monoclinic ZrO₂ in P2₁/c, #14, Nb-for-Zr substitution paired with a Cl-for-O substitution (Nb_Zr–Cl_O), charge -1, spin 1/2, on the O site with 3 Zr at a mean 2.09 Å, about C1 symmetry, nucleus: Nb with 6 O at 2.12 to 2.34 Å and 1 Cl at 2.39 Å, part of the defect and with the most spin / r2SCAN on HSE06 geometries (remark: transition-metal guests' couplings missed their lab check; much of the isotropic part may be the PAW potential's error; the PAW potential put a test molecule's isotropic part far off; the orbital term is left out, and may be large; in a test radical the isotropic part was over 25% off the all-electron value) / isotropic ⁹³Nb hyperfine coupling a -307 MHz
m-HfO₂, Nb-for-Hf substitution paired with a F-for-O substitution (Nb_Hf–F_O), charge -1, spin 1/2, on the O site with 3 Hf at a mean 2.08 Å, about C1 symmetry, nucleus: Nb with 6 O at 2.10 to 2.28 Å and 1 F at 2.24 Å, part of the defect and with the most spin / PBEsol on HSE06 geometries (remark: transition-metal guests' couplings missed their lab check; this charge is never the stable one; much of the isotropic part may be the PAW potential's error; the PAW potential put a test molecule's isotropic part far off; the orbital term is left out, and may be large) / isotropic ⁹³Nb hyperfine coupling a -213 MHz